Calculated properties

MnAl (manganese aluminum) (Pm-3m), under biaxial strain of +0.5% in the (110) plane
functional: SevenNet-l3i5 (machine-learned potential)
cell volume per atom: 12.9 Å³/atom

ordered RbNaLiSb0.5P0.5 (Pm)
functional: rev-vdW-DF2+U
harmonic mean of the directional hole effective masses: 1.421 m_0

Ba2PbRu3O9 (barium lead ruthenium oxide) (R-3m)
functional: SevenNet-l3i5 (machine-learned potential)
bulk modulus B0: 111 GPa

Al2C3Ti5 MAX phase, under biaxial strain of +2% in the (11-20) plane
functional: HSE12
theoretical energy band gap: 0.00 eV